First-principles data

With r²SCAN with the gap of HSE06, with independent particles, we obtain for Nb3Bi3Sr2O14 (P-1) (gap: HSE06) a film thickness required to reach an optical density of 3 at 193 nm of 95 nm, a film refractive index at 193 nm of 2.50 and a thin-film extinction coefficient (k) at λ = 193 nm of 1.08. Calculations on BiMnSrF (P4/nmm) (gap: HSE06) with r²SCAN with the gap of HSE06, with independent particles yield a film thickness required to reach an optical density of 3 at 193 nm of 54 nm, a film refractive index at 193 nm of 1.16 and a thin-film extinction coefficient (k) at λ = 193 nm of 2.08. Calculations on AuYSi (P6_3mc) (gap: HSE06) with PBEsol, with independent particles yield a film thickness required to reach an optical density of 3 at 193 nm of 52 nm, a film refractive index at 193 nm of 1.33 and a thin-film extinction coefficient (k) at λ = 193 nm of 2.11. With PBEsol, with independent particles, we obtain for InPtLa (P-62m) (gap: HSE06) a film thickness required to reach an optical density of 3 at 193 nm of 59 nm, a film refractive index at 193 nm of 1.08 and a thin-film extinction coefficient (k) at λ = 193 nm of 1.90. Calculations on half-Heusler FeTiSb (gap: HSE06) with r²SCAN+rVV10, with independent particles yield a film thickness required to reach an optical density of 3 at 193 nm of 52 nm, a film refractive index at 193 nm of 1.63 and a thin-film extinction coefficient (k) at λ = 193 nm of 2.06. With PBEsol, with independent particles, we obtain for InTiN2 (R-3m) (gap: HSE06) a film thickness required to reach an optical density of 3 at 193 nm of 42 nm, a film refractive index at 193 nm of 2.10 and a thin-film extinction coefficient (k) at λ = 193 nm of 2.48. With r²SCAN, with independent particles, we obtain for HfCuSiAs (P4/nmm) (gap: HSE06) a film thickness required to reach an optical density of 3 at 193 nm of 40 nm, a film refractive index at 193 nm of 2.00 and a thin-film extinction coefficient (k) at λ = 193 nm of 2.65. Calculations on ZrFe6Ge6 (P6/mmm) (gap: HSE06) with r²SCAN, with independent particles yield a film thickness required to reach an optical density of 3 at 193 nm of 43 nm, a film refractive index at 193 nm of 1.74 and a thin-film extinction coefficient (k) at λ = 193 nm of 2.49.